Simulation summary

cubic Mg4TeSe3 (#215) by HSE06@PBE => computed widest band gap in the vicinity of the Fermi level 2.940 eV, computed highest occupied to lowest unoccupied eigenvalue gap 2.940 eV
(110) tetragonal SnO2 surface (#122), 10.3 Å thick film by DFT-r2SCAN => CBM depth below vacuum 6.05 eV [experimental value: SnO2 (P42/mnm): electron affinity = 4.5 eV]
B3 AlP, neutral vacancy on the P sublattice (VP), 54-atom supercell, P-rich conditions by DFT-r2SCAN (remark: doubtful: it includes the strain energy of another functional's geometry) => defect formation enthalpy ΔHf 4.79 eV
HgMg4ZnS4Se2 (Cm), I substituting for S (site 1 of 4), 1 in 8 by DFT-r2SCAN => ΔE_sub 2.07 eV
(110) orthorhombic IrNiGeSi surface (#25), 6.8 Å thick film by DFT (LDA) (remark: doubtful: it includes the strain energy of another functional's geometry) => γ_surf 1.31 J m⁻²
monoclinic ScIn2Al2GaN6 (#8) by PET-OMat-S (machine-learned potential) => isotropic aggregate VS 3.703 km s⁻¹, Debye temperature from elastic wave velocities 521.4 K
(100) tetragonal In2SbAs surface (#115), 11.4 Å thick film by DFT-PBE => CBM depth below vacuum 4.18 eV
cubic CuGaAl (#216), neutral Cu on the Ga site (CuGa), 24-site supercell, all Δμ = 0 relative to the elemental phases by PET-MAD-S 1.6 (machine-learned potential) => defect formation enthalpy ΔHf 0.78 eV
monoclinic Cd2Mg3Zn5Te10 (#6) by DFT-PBEsol => hole effective mass (harmonic mean over directions) 0.278 m_e, energy relative to the composition-weighted average of CdZn4Te5 and CdMg4Te5 in their Cm forms 9.606 meV atom⁻¹
TaNbC2 (R-3m), W substituting for Nb, 1 in 7 by rev-vdW-DF2 => density of states N(E) averaged over approximately EF ± 0.4 eV 0.344 states/eV per atom
rhombohedral BiGaO3 (#161), neutral Bi on the Ga site (BiGa), 30-atom simulation cell by DFT-PBE => avg. 1NN radial relaxation around the defect (+ outward, − inward) 0.253 angstrom, max. displacement of host atoms 0.336 angstrom
(11-20) rhombohedral TiNiSi4 surface (#166), 7.3 Å thick film by DFT-PBE => average nearest-neighbor distance 2.346 angstrom, geometric slab thickness excluding atomic radii 5.546 angstrom, minimum distance between any two atoms 2.279 angstrom
(100) orthorhombic PdNiGeSi surface (#31), 3.5 Å thick film by DFT-r2SCAN => work function φ 4.75 eV
(11-20) rhombohedral CdZn4Se5 surface (#160), 4.1 Å thick film by PET-OMat-S (machine-learned potential) => γ_surf 0.21 J m⁻²
(10-10) Zr2AlN MAX phase surface, 14.1 Å thick film by PET-OMat-S (machine-learned potential) => γ_surf 1.97 J m⁻²
Ga3As2Sb (P3m1), (11-20) surface, 6.3 Å film by PET-MAD-S 1.6+D3(BJ) (machine-learned potential) => γ_surf 0.77 J m⁻²